DFT results

r2SCAN gives a film of Al₀.₈B₀.₂O₀.₆N₀.₆ on GaN (remark: a learned potential made the glass) a ρ (insulator) of 2.78 g cm⁻³ and an insulator ε_∞ of 3.29. r²SCAN+rVV10 gives a film of Ca₄As₂O(001) (I4/mmm) on SrTiO₃(100) (Pm-3m) a work of separation per unit area of 0.996 J/m², a minimum distance across the interface d_min of 2.41 angstrom and a dipole-induced potential shift at the interface of -0.181 eV. r²SCAN+rVV10 with HSE06 band edges predicts that 1L-In2Se3-tet/1L-HfSe₂ has a conduction band offset of In₂Se₃-tet with respect to HfSe₂ of 0.751 eV. r2SCAN predicts that the Hf₂Si/SiGe(100) interface has an interfacial energy γ of 1.13 J/m². r²SCAN+rVV10 with HSE06 band edges predicts that an YNiSb(110) (F-43m)/AgI(110) (F-43m) stack has a valence band offset of YNiSb with respect to AgI of 1.40 eV and a conduction band offset of YNiSb with respect to AgI of -0.474 eV. r²SCAN+rVV10 predicts that a film of NbAs₂(10-1) (C2/m) on CdSe(10-10) (P6₃mc) (remark: this method failed a lab check: work of separation) has a work of separation per unit area of 0.460 J/m². r²SCAN+rVV10 gives R-3m Sb(0001) on F-43m AlP(110) a minimum distance across the interface d_min of 2.82 angstrom and a dipole-induced potential shift at the interface of -0.394 eV. r²SCAN+rVV10 predicts that a film of Pt₂Te₃(0001) (R-3m) on MoSe₂(0001) (P6₃/mmc) (remark: this method failed a lab check: work of separation) has a work of separation per unit area of 0.309 J/m². r²SCAN+rVV10 predicts that a film of Li(100) (Im-3m) on AuSn(10-10) (P6₃/mmc) has a work of separation per unit area of 1.96 J/m², a minimum distance across the interface d_min of 2.49 angstrom and a contact potential of -1.31 eV. r²SCAN with hybrid band edges predicts that a film of Hf₀.₆Ta₀.₄O₁.₆N₀.₄ on 4H-SiC (remark: a learned potential made the glass) has a valence band offset of 4H-SiC with respect to Hf₀.₆Ta₀.₄O₁.₆N₀.₄ of 1.37 eV. r²SCAN+rVV10 with HSE06 band edges predicts that an Ag(111) (Fm-3m)/KPrO₂(10-14) (R-3m) Schottky contact (remark: this method failed a lab check: a barrier's change between two metals on one substrate; 4f levels left out) has a Schottky barrier to the conduction band of 2.56 eV and a Schottky barrier to the valence band of 2.47 eV. r²SCAN+rVV10 with HSE06 band edges gives a SnS₂(0001) (P-3m1)/ZnO(0001)A (P6₃mc) stack a valence band offset of SnS₂ with respect to ZnO of 0.707 eV and a conduction band offset of SnS₂ with respect to ZnO of 0.468 eV.